First-principles data

r²SCAN predicts that a silicon dangling bond (three carbon neighbors) with added fluorine near the interface between SiO2 and the (1-100) face of 4H-SiC (0.3 Å into the 4H-SiC from interface 1) (remark: one site in one model; shallow levels aren't counted; a lower structure may be missing) has a q (stable for all EF in the 4H-SiC gap) of 0.00 e.